Relaxed structures from a DFT study of these cases:
- an O vacancy with 2 N in place of 2 O beside it near the interface of amorphous Al2O3 on amorphous InGaZnO4
- an O vacancy near the interface of amorphous Al2O3 on amorphous InGaZnO4

They can include metastable forms and reference structures, such as a clean host or a free molecule. Learned potentials proposed many of the starting structures, and made any amorphous part.

A periodic cell (Al52Ga20In20N2O155Zn20, charge +5, net moment 1 μB), relaxed in r2SCAN:
269
Lattice="11 0 0 0 11 0 0 0 25.6374" pbc="T T T"
O 7.56 9.395 0.072
In 2.669 3.889 0.54
Zn 6.956 0.168 0.624
O 0.88 7.441 0.646
Zn 3.646 0.449 0.737
Ga 8.083 3.551 0.707
O 6.126 7.292 0.859
In 3.866 7.552 0.996
Ga 5.82 5.312 1.119
O 3.973 5.454 1.127
O 6.066 3.176 1.228
O 8.88 5.168 1.258
O 3.154 9.537 1.435
O 0.262 0.77 1.512
In 10.771 5.993 1.577
Zn 1.255 9.166 1.561
O 3.068 2.156 1.656
Zn 10.976 2.746 1.719
O 9.095 2.482 1.791
In 7.696 8.579 1.992
O 5.432 0.236 2.121
O 0.993 4.33 2.122
O 8.466 10.523 2.412
Ga 5.699 1.998 2.59
O 9.303 7.403 2.706
Ga 10.193 0.056 2.823
O 6.328 5.466 2.953
O 4.244 7.594 3.077
Zn 8.32 5.611 3.228
O 0.298 9.527 3.262
In 4.215 9.762 3.361
Ga 2.751 1.944 3.464
O 0.864 6.617 3.479
O 6.358 9.079 3.636
Zn 8.844 2.64 3.729
O 7.067 1.905 3.823
O 4.503 2.592 3.892
O 2.811 0.206 3.957
Ga 1.313 4.75 3.966
Ga 10.571 7.919 3.992
Zn 4.964 4.552 4.098
Zn 2.755 7.044 4.214
O 10.004 1.104 4.325
O 9.374 4.384 4.32
In 7.397 10.852 4.277
O 1.46 2.881 4.356
In 5.934 7.164 4.442
O 3.14 5.128 4.496
Zn 1.521 10.091 4.909
O 7.828 6.7 5.15
O 2.939 8.756 5.051
Ga 5.542 2.246 5.554
O 6.147 4.013 5.589
O 8.683 9.908 5.578
O 6.113 0.519 5.789
Zn 0.021 3.047 5.798
O 0.853 4.939 5.846
O 10.643 8.061 5.763
In 8.295 4.766 6.085
O 4.926 6.763 6.195
In 9.777 0.474 6.42
In 2.719 4.045 6.451
O 3.946 2.263 6.574
O 9.333 2.609 6.635
O 0.83 10.703 6.65
In 8.666 8.107 6.731
Zn 0.29 6.514 6.814
In 3.756 8.273 6.988
Zn 2.58 0.897 7.189
O 1.313 2.586 7.265
O 4.008 10.349 7.346
O 9.445 6.187 7.425
Zn 5.632 5.389 7.489
O 1.715 7.678 7.623
In 6.309 10.766 7.709
O 6.973 8.75 7.808
O 7.367 4.437 7.911
Ga 0.79 9.3 7.912
O 3.98 4.465 8.014
O 8.425 0.396 8.078
O 6.049 1.838 8.498
In 8.083 2.521 8.479
Ga 4.38 2.688 8.55
O 10.079 8.986 8.569
O 3.278 1.182 9.146
In 0.367 3.067 9.085
Zn 8.543 5.491 9.098
O 4.157 8.32 9.096
O 5.903 6.123 9.333
Ga 3.831 10.211 9.263
O 1.895 9.754 9.374
O 10.951 1.064 9.474
O 9.465 3.749 9.58
Zn 2.264 7.617 9.639
In 6.278 8.148 9.704
O 5.668 10.418 9.809
In 9.327 10.923 9.964
O 1.898 3.927 10.067
Ga 10.021 7.885 10.142
Zn 1.608 0.466 10.21
O 8.345 7.071 10.229
O 4.674 3.389 10.365
O 0.529 6.913 10.386
Zn 6.085 1.315 10.515
O 8.046 1.52 10.538
Ga 4.753 5.269 10.462
O 3.249 6.424 10.828
Ga 3.049 2.956 11.236
O 9.82 9.389 11.265
In 1.395 5.38 11.633
O 2.198 1.421 11.714
In 9.156 2.865 11.724
O 3.438 9.423 11.808
Zn 7.581 6.326 11.989
Ga 4.273 7.554 12.011
O 5.942 8.529 11.963
O 10.934 3.84 12.118
O 5.491 5.974 12.088
O 5.255 1.289 12.238
O 8.136 4.569 12.393
Zn 5.059 10.385 12.399
O 2.992 4.209 12.54
O 10.187 1.187 12.739
Ga 1 1.356 13.084
Ga 9.875 8.954 13.067
O 8.373 7.779 13.211
Ga 2.341 9.198 13.304
O 0.63 8.298 13.385
Zn 4.432 4.92 13.491
O 3.285 7.434 13.534
Ga 6.013 2.091 13.676
O 0.866 5.59 13.747
O 7.88 2.263 13.759
Ga 6.775 8.5 13.757
Al 0.037 4.071 13.867
O 1.552 10.815 13.904
O 5.946 3.881 14.089
Al 7.815 4.134 14.078
O 6.328 10.251 14.053
O 1.005 2.682 14.333
O 9.553 9.989 14.529
Al 0.796 7.04 14.654
In 9.396 1.116 14.76
O 9.544 4.012 14.839
O 7.528 5.644 15.064
O 3.192 9.334 15.106
O 5.809 7.683 15.227
O 4.195 5.78 15.345
Al 3.746 7.608 15.317
O 5.4 1.512 15.365
Al 6.282 0.007 15.65
O 10.316 7.302 15.553
Al 1.999 10.527 15.623
O 3.117 3.471 15.81
Al 5.892 5.747 15.841
O 2.067 6.887 15.862
Al 8.774 6.539 15.99
Al 9.9 9.034 15.984
Al 1.425 2.613 16.092
Al 2.563 5.123 16.093
O 7.933 0.385 16.195
O 2.258 1.085 16.296
O 8.28 8.282 16.335
O 0.519 9.749 16.348
O 10.57 1.991 16.429
Al 4.671 2.848 16.363
O 0.766 4.355 16.455
Al 9.905 3.696 16.68
O 5.805 4.179 16.819
O 5.65 9.845 16.816
Al 6.599 8.268 16.895
O 8.171 2.965 17.168
O 9.04 5.281 17.24
O 4.069 7.767 17.276
O 6.718 6.441 17.398
Al 7.368 4.46 17.622
Al 8.025 1.317 17.685
O 2.786 10.268 17.713
Al 4.25 9.418 17.782
O 4.322 2.022 17.875
O 2.708 5.29 17.875
Al 1.02 9.703 18.048
Al 2.687 1.151 18.115
O 1.575 2.615 18.128
Al 2.741 6.991 18.165
Al 1.205 4.411 18.447
O 6.569 0.747 18.535
O 10.348 3.6 18.636
O 1.439 8.084 18.58
O 10.244 9.184 18.556
O 6.854 8.584 18.685
O 9.383 0.957 18.753
Al 10.963 1.901 18.76
O 0.906 0.282 18.87
O 0.217 5.86 18.923
Al 7.301 6.878 19.122
Al 9.563 5.174 19.264
Al 10.752 7.552 19.266
Al 5.162 1.666 19.388
O 7.606 4.798 19.381
O 9.024 6.945 19.422
Al 6.489 10.19 19.489
O 4.711 9.45 19.582
Al 9.527 10.42 19.583
O 3.401 1.02 19.878
O 3.338 6.982 19.93
O 2.019 4.308 20.242
O 5.932 6.421 20.218
O 5.999 2.899 20.438
O 8.002 10.268 20.392
O 0.535 1.94 20.605
Al 1.089 0.197 20.709
Al 6.221 4.699 20.741
Al 5.054 7.904 20.663
O 2.257 9.799 20.742
O 5.655 0.419 20.764
Al 3.107 5.493 20.924
Al 3.909 10.614 20.864
O 0.358 7.602 20.975
O 10.471 10.519 21.03
Al 2.155 8.018 21.062
O 9.857 5.046 21.154
Al 1.466 3.13 21.41
O 6.334 8.652 21.634
O 4.485 4.697 21.702
Al 6.584 1.683 21.765
Al 0.325 5.965 21.868
O 3.819 8.256 21.939
Al 7.577 9.744 21.998
O 8.29 2.297 22.113
Al 8.85 4.021 22.142
O 2.103 6.358 22.112
O 7.288 4.888 22.255
O 2.752 2.457 22.501
O 1.135 0.192 22.605
O 0.714 4.2 22.593
O 3.974 10.981 22.697
O 9.08 9.304 22.829
Al 10.454 10.586 22.778
O 6.962 0.147 22.949
Al 4.198 3.411 22.914
O 5.695 2.493 23.098
Al 2.569 0.841 23.292
O 10.879 6.786 23.54
Al 4.284 7.903 23.55
Al 9.528 7.888 23.739
Al 5.391 10.839 23.747
Al 8.768 1.967 23.823
Al 6.944 5.726 23.763
O 9.445 3.709 23.865
O 5.576 6.777 23.908
O 10.063 0.807 24.08
Al 0.196 3.957 24.222
O 8.044 7.109 24.219
O 5.248 9.186 24.37
O 2.957 7.547 24.647
N 10.776 9.267 24.557
O 4.133 3.503 24.691
Al 1.359 6.804 24.662
Al 6.594 8.09 24.924
O 2.238 0.629 24.979
Al 5.776 2.673 24.976
O 7.605 2.061 25.142
O 6.759 4.623 25.15
O 1.21 5.118 25.112
O 5.279 0.873 25.188
Al 0.522 0.925 25.377
O 0.597 2.696 25.353
N 0.273 9.844 25.435

A periodic cell (Al52Ga20In20N2O155Zn20, charge +6), relaxed in r2SCAN:
269
Lattice="11 0 0 0 11 0 0 0 25.6374" pbc="T T T"
N 9.764 8.745 0.107
O 7.41 9.404 0.072
In 2.659 3.918 0.572
Zn 6.865 0.131 0.704
Zn 3.592 0.477 0.721
Ga 8.044 3.47 0.735
O 1.051 7.621 0.683
O 6.125 7.276 0.838
In 3.754 7.571 0.992
Ga 5.804 5.354 1.109
O 3.961 5.473 1.119
O 0.21 0.161 1.228
O 6.071 3.142 1.221
O 9.19 4.915 1.286
O 3.208 9.601 1.412
O 2.995 2.15 1.641
In 10.889 6.174 1.604
Zn 1.29 9.471 1.594
Zn 10.688 3.242 1.668
O 9.099 2.287 1.773
In 7.632 8.54 1.984
O 1.072 4.44 2.139
O 5.434 0.254 2.168
O 8.399 10.484 2.39
Ga 5.708 2.01 2.625
Ga 10.134 0.04 2.74
O 9.29 7.372 2.694
O 6.367 5.454 2.922
O 4.221 7.595 3.053
Zn 8.357 5.599 3.233
O 0.255 9.538 3.326
In 4.206 9.771 3.373
Ga 2.725 1.966 3.466
O 0.849 6.655 3.538
O 6.33 9.06 3.642
O 7.084 1.913 3.837
Zn 8.879 2.593 3.773
O 2.761 0.211 3.897
O 4.486 2.608 3.886
Ga 1.324 4.781 4.012
Ga 10.531 7.951 4.032
Zn 4.963 4.564 4.101
Zn 2.753 7.077 4.234
O 10.041 1.066 4.256
O 9.394 4.36 4.299
In 7.365 10.839 4.27
O 1.454 2.913 4.372
In 5.928 7.151 4.447
O 3.151 5.16 4.524
Zn 1.5 10.109 4.908
O 7.835 6.688 5.13
O 2.958 8.794 5.054
O 8.668 9.894 5.549
Ga 5.533 2.257 5.571
O 6.149 4.02 5.573
O 6.085 0.518 5.776
Zn 0.049 3.061 5.847
O 10.622 8.067 5.803
O 0.864 4.957 5.885
In 8.307 4.759 6.075
O 4.934 6.773 6.206
In 9.78 0.454 6.375
In 2.732 4.072 6.494
O 3.945 2.28 6.585
O 9.326 2.585 6.572
In 8.656 8.105 6.745
O 0.831 10.714 6.659
Zn 0.286 6.527 6.852
In 3.768 8.29 6.996
Zn 2.584 0.91 7.219
O 1.329 2.604 7.302
O 9.434 6.18 7.425
O 4.016 10.363 7.361
Zn 5.654 5.399 7.496
O 1.726 7.692 7.626
In 6.312 10.774 7.707
O 6.972 8.756 7.807
O 7.379 4.419 7.897
Ga 0.798 9.311 7.924
O 4.013 4.473 8.04
O 8.446 0.39 8.053
O 6.069 1.838 8.489
In 8.111 2.509 8.466
Ga 4.403 2.69 8.569
O 10.089 8.992 8.591
In 0.393 3.073 9.137
Zn 8.533 5.488 9.1
O 4.174 8.322 9.101
O 3.298 1.19 9.164
O 5.944 6.125 9.336
Ga 3.847 10.214 9.281
O 1.91 9.759 9.381
O 10.968 1.072 9.506
O 9.475 3.747 9.571
Zn 2.283 7.62 9.645
In 6.296 8.156 9.713
O 5.687 10.421 9.814
In 9.346 10.906 9.945
O 1.938 3.938 10.081
Zn 1.626 0.462 10.229
O 8.365 7.071 10.236
Ga 10.043 7.883 10.165
O 4.708 3.39 10.379
O 0.554 6.913 10.394
Zn 6.114 1.313 10.519
O 8.071 1.51 10.526
Ga 4.782 5.272 10.457
O 3.277 6.422 10.829
Ga 3.083 2.957 11.251
O 9.837 9.391 11.279
In 1.427 5.385 11.648
O 2.217 1.429 11.723
In 9.171 2.86 11.722
O 3.459 9.42 11.802
Zn 7.608 6.323 11.993
Ga 4.295 7.552 12.012
O 5.962 8.529 11.964
O 10.951 3.846 12.117
O 5.514 5.975 12.089
O 5.271 1.293 12.238
O 8.156 4.564 12.399
Zn 5.078 10.388 12.398
O 3.008 4.202 12.561
O 10.201 1.194 12.753
Ga 1.014 1.36 13.085
Ga 9.895 8.96 13.081
O 8.398 7.774 13.226
Ga 2.359 9.196 13.295
O 0.65 8.295 13.392
Zn 4.456 4.923 13.487
O 3.299 7.433 13.535
Ga 6.025 2.096 13.676
O 7.892 2.262 13.765
O 0.899 5.584 13.772
Ga 6.796 8.499 13.753
Al 0.053 4.072 13.867
O 1.572 10.814 13.891
O 6.346 10.248 14.049
O 5.961 3.884 14.104
Al 7.832 4.129 14.083
O 0.998 2.672 14.35
O 9.578 9.992 14.55
Al 0.823 7.044 14.666
In 9.413 1.119 14.764
O 9.564 4.008 14.847
O 7.548 5.635 15.077
O 3.225 9.342 15.099
O 5.83 7.679 15.225
O 4.206 5.782 15.344
Al 3.773 7.614 15.313
O 5.41 1.51 15.365
Al 6.297 0.007 15.639
O 10.343 7.301 15.566
Al 2.025 10.531 15.602
O 3.131 3.472 15.81
Al 5.904 5.739 15.834
O 2.089 6.901 15.891
Al 8.797 6.543 15.982
Al 9.927 9.031 16.004
Al 1.449 2.621 16.098
Al 2.58 5.125 16.092
O 7.943 0.399 16.188
O 2.272 1.083 16.293
O 8.299 8.277 16.338
O 0.562 9.734 16.335
Al 4.684 2.848 16.36
O 10.598 1.999 16.487
O 0.78 4.365 16.462
Al 9.924 3.715 16.68
O 5.811 4.18 16.827
O 5.684 9.848 16.82
Al 6.617 8.262 16.889
O 8.187 2.986 17.156
O 9.059 5.3 17.252
O 4.098 7.772 17.27
O 6.729 6.436 17.405
Al 7.38 4.476 17.614
Al 8.024 1.34 17.667
O 2.818 10.27 17.722
Al 4.28 9.42 17.776
O 4.333 2.02 17.874
O 2.722 5.288 17.88
Al 1.057 9.702 18.03
Al 2.701 1.153 18.104
O 1.603 2.629 18.127
Al 2.754 6.997 18.132
Al 1.214 4.417 18.443
O 6.581 0.763 18.535
O 10.252 9.177 18.505
O 10.363 3.613 18.641
O 1.463 8.093 18.614
O 9.381 0.963 18.725
Al 10.963 1.903 18.672
O 6.879 8.583 18.687
O 0.92 0.296 18.82
O 0.226 5.872 18.927
Al 7.316 6.878 19.117
Al 9.573 5.181 19.253
Al 10.757 7.559 19.258
Al 5.165 1.665 19.386
O 7.627 4.791 19.384
O 9.032 6.952 19.452
Al 6.512 10.203 19.464
Al 9.528 10.419 19.523
O 4.75 9.454 19.58
O 3.405 1.018 19.885
O 3.369 6.983 19.899
O 5.952 6.414 20.218
O 1.989 4.337 20.264
O 6 2.894 20.439
O 8.023 10.268 20.386
Al 1.128 0.219 20.642
O 0.547 1.948 20.591
Al 6.228 4.689 20.724
Al 5.107 7.915 20.651
O 2.268 9.805 20.703
O 5.671 0.41 20.769
Al 3.135 5.501 20.89
O 10.495 10.538 20.946
Al 3.922 10.6 20.859
O 0.345 7.608 20.98
Al 2.172 8.026 20.998
O 9.874 5.065 21.182
Al 1.457 3.137 21.419
O 4.489 4.686 21.692
O 6.414 8.604 21.667
Al 6.574 1.687 21.762
Al 0.396 5.944 21.83
O 3.852 8.294 21.889
Al 7.599 9.771 21.997
O 8.293 2.276 22.097
Al 8.85 4.006 22.121
O 2.142 6.386 22.075
O 7.282 4.856 22.25
O 2.74 2.455 22.509
O 1.144 0.168 22.558
O 0.746 4.222 22.641
Al 10.46 10.693 22.663
O 3.974 10.989 22.692
O 9.184 9.348 22.83
Al 4.186 3.412 22.914
O 6.974 0.144 22.964
O 5.684 2.487 23.105
Al 2.558 0.83 23.273
Al 9.41 7.721 23.355
O 10.904 6.883 23.532
Al 4.267 7.879 23.498
Al 6.891 5.681 23.75
Al 5.386 10.819 23.745
Al 8.748 1.966 23.813
O 9.44 3.698 23.838
O 5.524 6.728 23.904
O 10.084 0.814 24.047
O 7.985 7.103 24.082
Al 0.16 4.012 24.259
O 5.214 9.161 24.314
O 2.959 7.548 24.599
O 4.122 3.504 24.701
Al 1.353 6.885 24.679
O 2.14 0.629 24.944
Al 6.535 8.073 24.89
Al 5.742 2.625 24.983
O 7.582 2.057 25.119
N 10.409 9.386 25.132
O 5.233 0.85 25.191
O 6.815 4.663 25.209
O 1.135 5.204 25.164
Al 0.467 1.008 25.352
O 0.494 2.76 25.461

A periodic cell (Al52Ga20In20N2O155Zn20, charge +5, net moment 1 μB), relaxed in r2SCAN:
269
Lattice="11 0 0 0 11 0 0 0 25.6374" pbc="T T T"
O 7.477 9.38 0.061
In 2.652 3.883 0.556
Zn 6.894 0.132 0.651
Zn 3.625 0.464 0.722
Ga 8.126 3.47 0.749
O 0.956 7.525 0.717
O 6.079 7.271 0.854
In 3.778 7.537 1.01
Ga 5.806 5.311 1.104
O 3.95 5.434 1.142
O 8.912 5.093 1.245
O 6.113 3.162 1.254
O 0.272 0.435 1.358
O 3.165 9.566 1.425
In 10.814 5.979 1.555
Zn 1.245 9.359 1.561
O 2.962 2.125 1.666
Zn 0.065 2.639 1.682
O 9.195 2.373 1.791
In 7.682 8.538 1.962
O 5.431 0.243 2.149
O 0.995 4.28 2.135
O 8.411 10.494 2.388
Ga 5.745 1.993 2.618
O 9.291 7.36 2.675
Ga 10.143 0.001 2.77
O 6.32 5.46 2.941
O 4.205 7.58 3.074
Zn 8.317 5.582 3.196
O 0.261 9.502 3.288
In 4.197 9.748 3.359
Ga 2.758 1.928 3.494
O 0.842 6.568 3.485
O 6.335 9.052 3.615
Zn 8.917 2.612 3.74
O 7.121 1.9 3.828
O 4.512 2.579 3.884
O 2.795 0.186 3.967
Ga 1.296 4.717 3.981
Ga 10.554 7.881 3.974
Zn 4.951 4.546 4.088
Zn 2.728 7.026 4.221
O 10.052 1.056 4.271
O 9.376 4.382 4.301
In 7.36 10.828 4.257
O 1.464 2.858 4.395
In 5.919 7.146 4.429
O 3.129 5.111 4.504
Zn 1.486 10.069 4.905
O 7.816 6.693 5.14
O 2.915 8.739 5.054
Ga 5.535 2.248 5.571
O 6.138 4.012 5.578
O 8.655 9.897 5.556
O 10.624 8.045 5.747
O 6.093 0.515 5.774
Zn 0.044 3.046 5.862
O 0.853 4.931 5.869
In 8.293 4.761 6.063
O 4.921 6.758 6.192
In 9.773 0.453 6.372
In 2.726 4.055 6.473
O 3.941 2.265 6.58
O 9.322 2.583 6.583
In 8.654 8.094 6.71
O 0.823 10.701 6.654
Zn 0.283 6.518 6.818
In 3.751 8.271 6.981
Zn 2.58 0.895 7.199
O 1.329 2.591 7.312
O 4.008 10.347 7.341
O 9.437 6.183 7.417
Zn 5.643 5.389 7.483
O 1.709 7.681 7.625
In 6.318 10.762 7.696
O 6.979 8.747 7.8
O 7.376 4.423 7.893
Ga 0.793 9.307 7.924
O 3.999 4.463 8.027
O 8.442 0.391 8.055
O 6.062 1.834 8.486
In 8.102 2.511 8.462
Ga 4.392 2.683 8.562
O 10.084 8.991 8.581
In 0.388 3.065 9.142
Zn 8.539 5.487 9.089
O 4.167 8.317 9.088
O 3.296 1.175 9.154
O 5.926 6.12 9.325
Ga 3.845 10.208 9.259
O 1.907 9.753 9.378
O 10.971 1.065 9.517
O 9.47 3.744 9.568
Zn 2.274 7.616 9.638
In 6.29 8.148 9.7
O 5.685 10.412 9.796
In 9.342 10.906 9.939
O 1.933 3.938 10.08
Zn 1.634 0.456 10.232
O 8.355 7.067 10.229
Ga 10.031 7.881 10.152
O 4.697 3.39 10.373
O 0.541 6.911 10.385
Zn 6.107 1.301 10.508
O 8.063 1.507 10.524
Ga 4.771 5.273 10.457
O 3.268 6.427 10.826
Ga 3.077 2.963 11.258
O 9.828 9.389 11.269
In 1.413 5.385 11.638
O 2.216 1.432 11.725
In 9.158 2.853 11.726
O 3.449 9.43 11.805
Zn 7.599 6.329 11.993
Ga 4.288 7.56 12.008
O 5.954 8.537 11.963
O 10.947 3.827 12.104
O 5.508 5.981 12.082
O 5.268 1.292 12.23
O 8.155 4.571 12.393
Zn 5.067 10.39 12.406
O 3.007 4.22 12.557
O 10.198 1.191 12.755
Ga 1.011 1.364 13.09
Ga 9.885 8.968 13.073
O 8.385 7.787 13.214
Ga 2.353 9.204 13.304
O 0.642 8.308 13.384
Zn 4.452 4.938 13.497
O 3.301 7.439 13.531
Ga 6.023 2.096 13.669
O 0.847 5.601 13.73
O 7.89 2.266 13.753
Ga 6.787 8.508 13.758
Al 0.038 4.072 13.855
O 1.569 10.824 13.903
O 5.958 3.884 14.085
Al 7.824 4.14 14.078
O 6.339 10.26 14.052
O 1.013 2.694 14.335
O 9.568 9.998 14.54
Al 0.802 7.045 14.648
In 9.408 1.126 14.77
O 9.552 4.011 14.838
O 7.537 5.654 15.062
O 3.209 9.344 15.101
O 5.824 7.696 15.231
Al 3.756 7.617 15.318
O 5.409 1.522 15.36
O 4.211 5.792 15.35
Al 6.291 0.017 15.649
O 10.328 7.311 15.555
Al 2.019 10.537 15.622
O 3.13 3.486 15.809
Al 5.907 5.767 15.85
O 2.077 6.892 15.847
Al 8.784 6.551 15.988
Al 9.92 9.043 15.995
Al 1.438 2.631 16.094
Al 2.575 5.136 16.099
O 7.94 0.399 16.195
O 2.267 1.098 16.293
O 8.295 8.293 16.337
O 0.542 9.756 16.347
O 10.585 2.005 16.444
Al 4.685 2.863 16.358
O 0.776 4.371 16.453
Al 9.918 3.713 16.681
O 5.819 4.193 16.82
O 5.662 9.855 16.816
Al 6.617 8.286 16.9
O 8.182 2.975 17.172
O 9.045 5.293 17.237
O 4.077 7.779 17.28
O 6.728 6.46 17.404
Al 7.382 4.47 17.626
Al 8.035 1.327 17.688
O 2.806 10.282 17.711
Al 4.268 9.428 17.79
O 4.336 2.031 17.866
O 2.718 5.304 17.879
Al 1.04 9.717 18.047
Al 2.698 1.166 18.109
O 1.591 2.636 18.126
Al 2.76 7.002 18.182
O 6.583 0.755 18.542
Al 1.214 4.428 18.453
O 10.257 9.196 18.541
O 10.357 3.618 18.637
O 1.458 8.101 18.587
Al 10.971 1.919 18.744
O 6.877 8.605 18.691
O 9.395 0.965 18.751
O 0.922 0.304 18.856
O 0.223 5.88 18.907
Al 7.314 6.896 19.125
Al 9.577 5.192 19.268
Al 10.764 7.567 19.263
Al 5.168 1.676 19.382
O 7.615 4.812 19.386
O 9.035 6.959 19.425
Al 6.512 10.204 19.511
O 4.732 9.46 19.59
Al 9.544 10.428 19.58
O 3.414 1.031 19.872
O 3.345 6.99 19.941
O 5.942 6.442 20.221
O 2.006 4.334 20.259
O 5.982 2.919 20.431
O 8.029 10.28 20.412
O 0.537 1.97 20.594
Al 1.109 0.231 20.692
Al 6.216 4.715 20.734
Al 5.081 7.928 20.684
O 2.266 9.821 20.73
O 5.669 0.434 20.765
Al 3.099 5.513 20.943
Al 3.92 10.625 20.861
O 0.368 7.619 20.969
Al 2.16 8.041 21.049
O 10.502 10.518 21.015
O 9.875 5.07 21.17
Al 1.447 3.16 21.429
O 4.483 4.718 21.715
O 6.368 8.674 21.654
Al 6.574 1.707 21.756
Al 0.323 6.016 21.906
O 3.825 8.294 21.929
Al 7.629 9.753 22.026
O 8.271 2.33 22.08
Al 8.841 4.05 22.136
O 2.106 6.391 22.128
O 7.274 4.904 22.245
O 2.752 2.481 22.498
O 1.159 0.243 22.572
O 0.73 4.235 22.643
O 3.998 0.009 22.686
Al 10.504 10.582 22.762
Al 4.194 3.427 22.921
O 9.144 9.303 22.864
O 6.987 0.165 22.963
O 5.696 2.513 23.104
Al 2.593 0.86 23.278
Al 4.235 7.912 23.546
O 10.868 6.88 23.573
Al 5.404 10.845 23.748
Al 8.728 1.974 23.783
Al 6.873 5.709 23.753
Al 9.442 7.882 23.837
O 9.428 3.711 23.853
O 5.509 6.769 23.894
O 10.054 0.857 23.993
O 7.96 7.082 24.221
Al 0.164 3.944 24.251
O 5.204 9.192 24.358
O 2.928 7.536 24.647
O 4.107 3.486 24.706
Al 1.317 6.849 24.708
N 10.95 9.787 24.777
O 2.227 0.575 24.947
Al 6.519 8.072 24.918
Al 5.791 2.702 24.983
O 7.616 2.069 25.145
O 6.689 4.597 25.128
O 5.279 0.886 25.193
O 1.089 5.156 25.195
Al 0.493 0.842 25.257
O 0.593 2.64 25.348
N 10.239 9.002 25.282
